r²SCAN+U predicts that monoclinic Ni2O(SO4) (C2/m, monoclinic) has an energy above hull of 68 meV/atom and a density of 3.93 g/cm³.

When Na2O2 (P-62m) is measured, the density is 2.6 g/cm³ (hexagonal). DFT (r2SCAN) predicts that Na2O2 (P-62m) has an energy above hull of 0.0 meV/atom, a cohesive energy of 3.16 eV/atom and a density of 2.67 g/cm³.